Calculated properties

gas-phase reaction ZnMe(NiPr2) → ZnMe + NiPr2 by a collision-limit estimate on CCSD(T)//PBE0-D3(BJ) (remark: not checked against measurements) → upper-bound log10 k(p→∞) at 200 °C, with k in s⁻¹ -17.3, upper-bound log10 k(p→∞) at 300 °C, with k in s⁻¹ -11.0, upper-bound log10 k(p→∞) at 400 °C, with k in s⁻¹ -6.6
gas-phase reaction BiMe2(NMe2) → BiMe2 + NMe2 by a collision-limit estimate on ωB97M-V//PBE0-D3(BJ) (remark: not checked against measurements) → upper-bound log10 k(p→∞) at 200 °C, with k in s⁻¹ -0.3, upper-bound log10 k(p→∞) at 300 °C, with k in s⁻¹ 3.0, upper-bound log10 k(p→∞) at 400 °C, with k in s⁻¹ 5.4
gas-phase reaction MnI(CO)5 → Mn(CO)5 + I by a collision-limit estimate on ωB97M(2)//PBE0-D3(BJ) (remark: not checked against measurements) → upper-bound log10 k(p→∞) at 200 °C, with k in s⁻¹ -7.9, upper-bound log10 k(p→∞) at 300 °C, with k in s⁻¹ -3.5, upper-bound log10 k(p→∞) at 400 °C, with k in s⁻¹ -0.5
gas-phase reaction Bi(tBu)3 → Bi(tBu)2 + tBu by a collision-limit estimate on PBE0-D3(BJ) (remark: not checked against measurements) → upper-bound log10 k(p→∞) at 200 °C, with k in s⁻¹ 4.0, upper-bound log10 k(p→∞) at 300 °C, with k in s⁻¹ 6.9, upper-bound log10 k(p→∞) at 400 °C, with k in s⁻¹ 9.0
the gas-phase reaction BMeF2 → BF2 + Me by a collision-limit estimate on PBE0-D3(BJ) (remark: not checked against measurements) → upper-bound log10 k(p→∞) at 200 °C, with k in s⁻¹ -31.4, upper-bound log10 k(p→∞) at 300 °C, with k in s⁻¹ -22.8, upper-bound log10 k(p→∞) at 400 °C, with k in s⁻¹ -16.7
the gas-phase reaction Fe(triaz)2 → Fe(triaz) + triaz, triaz: 1,3-diisopropyltriazenido by a collision-limit estimate on PBE0-D3(BJ) (remark: not checked against measurements; a ground state's spin is unsure) → upper-bound log10 k(p→∞) at 200 °C, with k in s⁻¹ -25.0, upper-bound log10 k(p→∞) at 300 °C, with k in s⁻¹ -17.1, upper-bound log10 k(p→∞) at 400 °C, with k in s⁻¹ -11.6
gas-phase reaction CF2Cl2 → CF2Cl + Cl by a collision-limit estimate on ωB97M-V//PBE0-D3(BJ) (remark: not checked against measurements) → upper-bound log10 k(p→∞) at 200 °C, with k in s⁻¹ -20.2, upper-bound log10 k(p→∞) at 300 °C, with k in s⁻¹ -13.6, upper-bound log10 k(p→∞) at 400 °C, with k in s⁻¹ -9.0
gas-phase reaction SiMe3(NEtMe) → SiMe3 + NEtMe by a collision-limit estimate on CCSD(T)//PBE0-D3(BJ) (remark: not checked against measurements) → upper-bound log10 k(p→∞) at 200 °C, with k in s⁻¹ -24.1, upper-bound log10 k(p→∞) at 300 °C, with k in s⁻¹ -16.4, upper-bound log10 k(p→∞) at 400 °C, with k in s⁻¹ -11.1
gas-phase reaction GaH2(SH) → GaH2 + SH by a collision-limit estimate on ωB97M-V//PBE0-D3(BJ) (remark: not checked against measurements) → upper-bound log10 k(p→∞) at 200 °C, with k in s⁻¹ -23.2, upper-bound log10 k(p→∞) at 300 °C, with k in s⁻¹ -16.2, upper-bound log10 k(p→∞) at 400 °C, with k in s⁻¹ -11.2
gas-phase reaction RuCp2 → RuCp + Cp by a collision-limit estimate on ωB97M(2)//PBE0-D3(BJ) (remark: not checked against measurements; far from the other functionals) → upper-bound log10 k(p→∞) at 200 °C, with k in s⁻¹ -47.4, upper-bound log10 k(p→∞) at 300 °C, with k in s⁻¹ -35.2, upper-bound log10 k(p→∞) at 400 °C, with k in s⁻¹ -26.7
gas-phase reaction Ti(CF3)(NMe2)3 → Ti(NMe2)3 + CF3 by a collision-limit estimate on r2SCAN-D4//PBE0-D3(BJ) (remark: not checked against measurements) → upper-bound log10 k(p→∞) at 200 °C, with k in s⁻¹ -13.5, upper-bound log10 k(p→∞) at 300 °C, with k in s⁻¹ -7.8, upper-bound log10 k(p→∞) at 400 °C, with k in s⁻¹ -3.8
the gas-phase reaction Ag(mmp) → Ag + mmp, mmp: 1-methoxy-2-methyl-2-propoxo by a collision-limit estimate on ωB97M(2)//PBE0-D3(BJ) (remark: not checked against measurements) → upper-bound log10 k(p→∞) at 200 °C, with k in s⁻¹ -7.1, upper-bound log10 k(p→∞) at 300 °C, with k in s⁻¹ -2.9, upper-bound log10 k(p→∞) at 400 °C, with k in s⁻¹ 0.0
gas-phase reaction Ga(C5Me5) → Ga + C5Me5 by a collision-limit estimate on CCSD(T)//PBE0-D3(BJ) (remark: not checked against measurements) → upper-bound log10 k(p→∞) at 200 °C, with k in s⁻¹ -18.7, upper-bound log10 k(p→∞) at 300 °C, with k in s⁻¹ -12.3, upper-bound log10 k(p→∞) at 400 °C, with k in s⁻¹ -7.8
the gas-phase reaction BMeF2 → BMeF + F by a collision-limit estimate on ωB97M(2)//PBE0-D3(BJ) (remark: not checked against measurements) → upper-bound log10 k(p→∞) at 200 °C, with k in s⁻¹ -61.5, upper-bound log10 k(p→∞) at 300 °C, with k in s⁻¹ -47.7, upper-bound log10 k(p→∞) at 400 °C, with k in s⁻¹ -38.0
the gas-phase reaction GaH2(OiPr) → GaH(OiPr) + H by a collision-limit estimate on PBE0-D3(BJ) (remark: not checked against measurements) → upper-bound log10 k(p→∞) at 200 °C, with k in s⁻¹ -18.5, upper-bound log10 k(p→∞) at 300 °C, with k in s⁻¹ -12.3, upper-bound log10 k(p→∞) at 400 °C, with k in s⁻¹ -8.0
gas-phase reaction GeMe2(OMe)2 → GeMe(OMe)2 + Me by a collision-limit estimate on ωB97M-V//PBE0-D3(BJ) (remark: not checked against measurements) → upper-bound log10 k(p→∞) at 200 °C, with k in s⁻¹ -18.4, upper-bound log10 k(p→∞) at 300 °C, with k in s⁻¹ -11.9, upper-bound log10 k(p→∞) at 400 °C, with k in s⁻¹ -7.3
gas-phase reaction GePhCl3 → GeCl3 + Ph by a collision-limit estimate on PBE0-D3(BJ) (remark: not checked against measurements) → upper-bound log10 k(p→∞) at 200 °C, with k in s⁻¹ -19.4, upper-bound log10 k(p→∞) at 300 °C, with k in s⁻¹ -12.6, upper-bound log10 k(p→∞) at 400 °C, with k in s⁻¹ -7.8
gas-phase reaction Pt(CO)4 → Pt(CO)3 + CO by a collision-limit estimate on ωB97M(2)//PBE0-D3(BJ) (remark: not checked against measurements) → upper-bound log10 k(p→∞) at 200 °C, with k in s⁻¹ 11.5, upper-bound log10 k(p→∞) at 300 °C, with k in s⁻¹ 12.6
gas-phase reaction AuMe(PEt3) → AuMe + PEt3 by a collision-limit estimate on PBE0-D3(BJ) (remark: not checked against measurements) → upper-bound log10 k(p→∞) at 200 °C, with k in s⁻¹ -4.9, upper-bound log10 k(p→∞) at 300 °C, with k in s⁻¹ -0.9, upper-bound log10 k(p→∞) at 400 °C, with k in s⁻¹ 1.9
the gas-phase reaction B(NHtBu)3 → B(NHtBu)2 + NHtBu by a collision-limit estimate on ωB97M(2)//PBE0-D3(BJ) (remark: not checked against measurements) → upper-bound log10 k(p→∞) at 200 °C, with k in s⁻¹ -31.3, upper-bound log10 k(p→∞) at 300 °C, with k in s⁻¹ -22.1, upper-bound log10 k(p→∞) at 400 °C, with k in s⁻¹ -15.6
gas-phase reaction MgCl(OiPr) → MgCl + OiPr by a collision-limit estimate on r2SCAN-D4//PBE0-D3(BJ) (remark: not checked against measurements) → upper-bound log10 k(p→∞) at 200 °C, with k in s⁻¹ -23.1, upper-bound log10 k(p→∞) at 300 °C, with k in s⁻¹ -15.9, upper-bound log10 k(p→∞) at 400 °C, with k in s⁻¹ -10.8
gas-phase reaction B(NMe2)2(OiPr) → B(NMe2)(OiPr) + NMe2 by a collision-limit estimate on CCSD(T)//PBE0-D3(BJ) (remark: not checked against measurements) → upper-bound log10 k(p→∞) at 200 °C, with k in s⁻¹ -29.0, upper-bound log10 k(p→∞) at 300 °C, with k in s⁻¹ -20.3, upper-bound log10 k(p→∞) at 400 °C, with k in s⁻¹ -14.2
gas-phase reaction TaF3(OH)2 → TaF2(OH)2 + F by a collision-limit estimate on ωB97M-V//PBE0-D3(BJ) (remark: not checked against measurements) → upper-bound log10 k(p→∞) at 200 °C, with k in s⁻¹ -47.0, upper-bound log10 k(p→∞) at 300 °C, with k in s⁻¹ -35.7, upper-bound log10 k(p→∞) at 400 °C, with k in s⁻¹ -27.9
gas-phase reaction W(C2H4)(CO)5 → W(CO)5 + C2H4 by a collision-limit estimate on PBE0-D3(BJ) (remark: not checked against measurements) → upper-bound log10 k(p→∞) at 200 °C, with k in s⁻¹ 2.5, upper-bound log10 k(p→∞) at 300 °C, with k in s⁻¹ 5.2, upper-bound log10 k(p→∞) at 400 °C, with k in s⁻¹ 7.1